First-principles data

Task: estimate the HISS + one-dimensional multiphonon theory with HSE06 coupling result for N on O's site next to a vacancy of O in monoclinic HfO2 (P21/c) (on the O site with 4 Hf neighbours at a mean 2.20 Å and the O site with 4 Hf neighbours at a mean 2.20 Å, net spin 1 μB at charge 0 and 0 μB at charge -1, in a metastable form at charge 0) (remark: such values missed their lab check badly, and real capture can be far faster).
Answer: direct multiphonon capture cross-section at 300 K (electron capture at charge 0) 3.8e-17 cm²

Q: What does DFT (PBEsol) give for perovskite CaTiO3 with 2 K for Ca and 2 Nb for Ti in 8 formula units (one quasi-random cell, stress-free) (remark: not checked against measurements; the perovskite cell's tilts and polarity may come from its cation order)?
A: The energy relative to 0.75 perovskite CaTiO3 + 0.25 perovskite KNbO3 is 105.8 meV per formula unit.

Task: estimate the RPBE on r2SCAN geometries result for Ti migration by the vacancy mechanism in OsAl (Pm-3m) (starting from Ti on Os's site and a vacancy of Os, whose lowest pair has Ti moved to Al's site) (remark: not checked against measurements; the host rearranges differently round the pair and the lone vacancy).
Answer: solute-vacancy binding energy (positive if they attract) 0.53 eV

Q: What does hybrid DFT (HSE06) give for F on O's site next to Ga on Al's site in theta-Al2O3 (C2/m) (charge 0, spin 1/2, on the Al site with 4 O at a mean 1.77 Å and the O site with 3 Al at a mean 1.83 Å, about Cs symmetry, nucleus: Al with 6 O at 1.82 to 2.02 Å, 3.25 Å from the atom with the most spin, mean of 2 alike) (remark: this charge is never the stable one)?
A: The quadrupole coupling eQVzz/h of ²⁷Al is -4.98 MHz, the field-gradient asymmetry η is 0.84, the net spin on the atom (in its Voronoi cell) is 0.005 electrons, the net s spin on the atom (in its PAW sphere) is 0.002 electrons, the net p spin on the atom (in its PAW sphere) is 0.002 electrons and the net d spin on the atom (in its PAW sphere) is 0.001 electrons.

Task: estimate the DFT (r2SCAN) result for F solute atom at the [001] symmetric tilt Σ5 (310) grain boundary in face-centred cubic Al (one solute atom per 1.01 nm²) (remark: this method missed its lab check).
Answer: segregation energy from its most stable form, off the lattice sites beside an empty Al site, in bulk Al (negative if bound) (most stable site) -0.71 eV

Q: What does r2SCAN+rVV10 on r2SCAN geometries give for cleavage fracture on a (111) plane decorated with Sn_Cu substitutional defects in cubic Cu (Fm-3m) (2.01 Sn per nm² or 1 per 9 primitive cells of the plane, neutral cell, cut between atomic planes 2.06 Å apart) (remark: not checked against measurements)?
A: The change in the rigid work of separation per Sn atom (from the pure crystal's) is -1.13 eV, the peak traction (in rigid separation, estimated at r2SCAN's peak opening) is 21.8 GPa and the relative change in the peak traction (from the pure crystal's, estimated at r2SCAN's peak opening) is -9.4 %.

Q: What does RPBE give for a 6-atom Sb cluster on the bare RuO2(110) surface (unreacted with the surface) (remark: the same calculation in r2SCAN+rVV10 missed its lab check; a larger cell may hold a lower, longer shape; the slab's magnetism may be an artefact)?
A: The energy of the heaped or upright form less the flat-lying form is 0.60 eV.

Q: What does harmonic transition-state theory on r2SCAN+rVV10//rev-vdW-DF2 give for the reaction O2* → 2 O* on Ru(0001) precovered with 1.3 hfac per nm² (1.59 nm² cell, hfac: hexafluoroacetylacetonate) (remark: the same calculation in rev-vdW-DF2 missed its lab check on clean surfaces' barriers; any barrier to entering the layer is left out; no saddle was found on the path)?
A: The log10 of the reaction probability per collision from the gas (300 °C, if the layer doesn't block it) is 0.0.